We ran r2SCAN+rVV10, from the optical spectrum on hexagonal LiLuI3 [P6_322, No. 182] and found that its free-carrier plasma energy is 2.42 eV. When monoclinic KNO [C2/c, No. 15] is calculated with r2SCAN, the high-frequency dielectric constant is 2.51, the lowest zone-center optical phonon frequency is 50 cm⁻¹ and the maximum zone-center phonon frequency with LO-TO splitting is 1359 cm⁻¹. We ran r2SCAN+rVV10 on tetragonal CsAlTe2 [I4/mcm, No. 140] and found that its largest Brillouin scattering figure of merit n⁷p²/ρv is 1151.9 10⁻⁹ m² s/kg, its pressure dependence of the mean index of refraction d⟨n⟩/dP is 48.93 10⁻³ per GPa, its highest photoelastic stress coefficient is 49.4 per TPa and its largest longitudinal-mode acousto-optic figure of merit is 97 10⁻¹⁵ s³/kg. When tetragonal MgAl2SiAs4 [I-4, No. 82] is calculated with r2SCAN, the high-frequency dielectric constant is 8.60.